| formula | symmetry | expt. | method | magnetic moment [μB/atom] |
|---|---|---|---|---|
| HfSb | P213 | - | r2SCAN meta-GGA | 0.0 |
| AlTiN$_2$ | P4/mmm, No. 123 | - | r2SCAN meta-GGA | 0.0 |
| Ti$_5$N$_2$ | C2/c, No. 15 | - | r2SCAN meta-GGA | 0.0 |
| HfTaSe4 | P3m1 | - | r2SCAN+rVV10 | 0.0 |
| ZrSb | P2$_1$3, No. 198 | - | r2SCAN meta-GGA | 0.0 |
| HfTaRe$_2$ | Fm-3m, No. 225 | - | r2SCAN meta-GGA | 0.0 |
| Ba$_3$ZnNb$_2$O$_9$ | P-3m1, No. 164 | - | r2SCAN meta-GGA | 0.0 |
| Zr2Ge | I4/mcm | - | r2SCAN meta-GGA | 0.0 |
| Sr3Ga2O6 | R3 | - | r2SCAN meta-GGA | 0.0 |
| VRh$_2$ | Cmcm, No. 63 | - | r2SCAN meta-GGA | 0.2 |
| Sc3TaN4 | P63/mmc | - | r2SCAN meta-GGA | 0.0 |
| Co$_2$CuGe$_2$ | Pmma, No. 51 | - | r2SCAN meta-GGA | 0.2 |
| CaAgTl | P-6m2, No. 187 | - | r2SCAN meta-GGA | 0.0 |
| cubic BaMoO$_3$ | - | - | r2SCAN meta-GGA | 0.0 |
| V3SiC | Cmcm | - | r2SCAN meta-GGA | 0.0 |
| cubic perovskite BaPuO$_3$ | - | - | r2SCAN meta-GGA | 0.0 |
| La$_3$Sb$_5$O$_{12}$ | I-43m, No. 217 | - | r2SCAN meta-GGA | 0.0 |
| V$_2$MnSi$_6$ | C222, No. 21 | - | r2SCAN meta-GGA | 0.1 |
| Mg$_3$Co$_2$Ga$_7$ | C2/c, No. 15 | - | r2SCAN meta-GGA | 0.0 |
| LiTiAl$_6$ | P4/mmm, No. 123 | - | r2SCAN meta-GGA | 0.0 |
| perovskite YScO$_3$ | - | - | r2SCAN meta-GGA | 0.0 |
| Ca$_2$(O$_2$)F$_2$ | C2/m, No. 12 | - | r2SCAN+rVV10 | 0.0 |
| beta-quartz-type AlPO$_4$ | - | - | r2SCAN meta-GGA | 0.0 |
| Cu2TeCl | P4mm | - | r2SCAN+rVV10 | 0.0 |
| Hf$_5$N$_4$ | I4/m, No. 87 | - | r2SCAN meta-GGA | 0.0 |
| Zn3Al2S6 | R3 | - | r2SCAN meta-GGA | 0.0 |
| Sc3MgIn2 | C2/m | - | r2SCAN meta-GGA | 0.0 |
| HfSn | P2$_1$3, No. 198 | - | r2SCAN meta-GGA | 0.0 |
| Na3Sn | I4/mmm | - | r2SCAN meta-GGA | 0.0 |
| hexagonal Mn3Ge | P63/mmc | Mn3Ge (D0_22, I4/mmm): saturation moment per atom 0.23 μB (298 K, composition Mn3.4Ge) | r2SCAN meta-GGA | 0.7 |
| CaLa$_2$Bi$_2$ | P4/mbm, No. 127 | - | r2SCAN meta-GGA | 0.0 |
| Zr$_5$Ti$_3$N$_8$ | R-3m, No. 166 | - | r2SCAN meta-GGA | 0.0 |